{"compound": "Ba3P2Se8", "space_group": "P21/c, monoclinic", "method": "r2SCAN+rVV10", "shear modulus [GPa]": 15.7, "Young's modulus [GPa]": 40.6, "Poisson ratio": 0.30, "density [g/cm³]": 4.83, "hydrostatic bulk modulus [GPa]": 33.2, "universal anisotropy index": 0.36}
{"compound": "yttrium gold oxide (YAuO3)", "space_group": "P21/m, monoclinic", "method": "DFT-r2SCAN", "shear modulus [GPa]": 61.0, "Young's modulus [GPa]": 157, "Poisson ratio": 0.29, "density [g/cm³]": 8.66, "hydrostatic bulk modulus [GPa]": 102, "universal anisotropy index": 2.4}
{"compound": "Ge(SeO3)2", "space_group": "Pa-3, cubic", "method": "DFT-r2SCAN", "shear modulus [GPa]": 43.9, "Young's modulus [GPa]": 107, "Poisson ratio": 0.22, "density [g/cm³]": 4.57, "hydrostatic bulk modulus [GPa]": 62.8, "universal anisotropy index": 1.5, "experiment": "density 4.64 g/cm³ (β, cubic, single crystal, X-ray density from lattice parameters)"}
{"compound": "SrMgInSn2", "space_group": "I-4m2", "method": "DFT-r2SCAN", "shear modulus [GPa]": 9.3, "Young's modulus [GPa]": 25.9, "Poisson ratio": 0.40, "density [g/cm³]": 5.32, "hydrostatic bulk modulus [GPa]": 41.7, "universal anisotropy index": 4.6}
{"compound": "C9H8Cl3NO2", "space_group": "P-1", "method": "r2SCAN+rVV10", "shear modulus [GPa]": 5.8, "Young's modulus [GPa]": 15.2, "Poisson ratio": 0.30, "density [g/cm³]": 1.75, "hydrostatic bulk modulus [GPa]": 12.5, "universal anisotropy index": 2.8}
{"compound": "RbNaHgF6", "space_group": "P312", "method": "DFT-r2SCAN", "shear modulus [GPa]": 7.6, "Young's modulus [GPa]": 20.5, "Poisson ratio": 0.34, "density [g/cm³]": 4.02, "hydrostatic bulk modulus [GPa]": 21.1, "universal anisotropy index": 1.6}
{"compound": "C9H10BF3N3P", "space_group": "P21, monoclinic", "method": "r2SCAN+rVV10", "shear modulus [GPa]": 4.9, "Young's modulus [GPa]": 13.1, "Poisson ratio": 0.33, "density [g/cm³]": 1.58, "hydrostatic bulk modulus [GPa]": 11.6, "universal anisotropy index": 1.1}
{"compound": "lanthanum ruthenium iridium boride (La2Ru4IrB4)", "space_group": "Fmmm, orthorhombic", "method": "DFT-r2SCAN", "shear modulus [GPa]": 82.7, "Young's modulus [GPa]": 216, "Poisson ratio": 0.31, "density [g/cm³]": 9.64, "hydrostatic bulk modulus [GPa]": 187, "universal anisotropy index": 0.17}
{"compound": "Sr2Cu2ZnO2Se2", "space_group": "I4/mmm, tetragonal", "method": "DFT-r2SCAN", "shear modulus [GPa]": 38.5, "Young's modulus [GPa]": 99.7, "Poisson ratio": 0.30, "density [g/cm³]": 6.12, "hydrostatic bulk modulus [GPa]": 77.4, "universal anisotropy index": 0.54}
{"compound": "intermetallic Sr2NiRhSn4", "space_group": "Amm2, orthorhombic", "method": "DFT-r2SCAN", "shear modulus [GPa]": 29.6, "Young's modulus [GPa]": 76.2, "Poisson ratio": 0.29, "density [g/cm³]": 6.96, "hydrostatic bulk modulus [GPa]": 56.8, "universal anisotropy index": 0.84}
{"compound": "KNa2BN2", "space_group": "I4/mmm, tetragonal", "method": "DFT-r2SCAN", "shear modulus [GPa]": 9.5, "Young's modulus [GPa]": 26.6, "Poisson ratio": 0.41, "density [g/cm³]": 2.26, "hydrostatic bulk modulus [GPa]": 48.2, "universal anisotropy index": 38}
{"compound": "SrAg3Ti4O12", "space_group": "Im-3", "method": "DFT-r2SCAN", "shear modulus [GPa]": 110, "Young's modulus [GPa]": 280, "Poisson ratio": 0.28, "density [g/cm³]": 5.98, "hydrostatic bulk modulus [GPa]": 208, "universal anisotropy index": 0.03}
{"compound": "lanthanum platinum indium silicide (La2Pt4InSi3)", "space_group": "P-4m2, tetragonal", "method": "DFT-r2SCAN", "shear modulus [GPa]": 42.7, "Young's modulus [GPa]": 116, "Poisson ratio": 0.36, "density [g/cm³]": 10.8, "hydrostatic bulk modulus [GPa]": 141, "universal anisotropy index": 0.62}
{"compound": "cesium trichlorotitanate(III) (CsTiCl3)", "space_group": "C2/m, monoclinic", "method": "r2SCAN+U+rVV10", "shear modulus [GPa]": 9.2, "Young's modulus [GPa]": 24.0, "Poisson ratio": 0.30, "density [g/cm³]": 3.43, "hydrostatic bulk modulus [GPa]": 20.1, "universal anisotropy index": 1.6}
{"compound": "Hf3AlN", "space_group": "Cmcm", "method": "DFT-r2SCAN", "shear modulus [GPa]": 107, "Young's modulus [GPa]": 264, "Poisson ratio": 0.23, "density [g/cm³]": 11.5, "hydrostatic bulk modulus [GPa]": 162, "universal anisotropy index": 0.25, "experiment": "Hf3AlN (phase not stated): shear modulus 100 GPa (ceramic), Young's modulus 246 GPa (ceramic), density 11.2 g/cm³ (ceramic), bulk modulus 149 GPa (ceramic)"}
{"compound": "zinc manganese telluride (Zn3MnTe4)", "space_group": "P-43m, cubic", "method": "r2SCAN+rVV10", "shear modulus [GPa]": 20.5, "Young's modulus [GPa]": 54.0, "Poisson ratio": 0.32, "density [g/cm³]": 5.47, "hydrostatic bulk modulus [GPa]": 49.2, "universal anisotropy index": 0.67}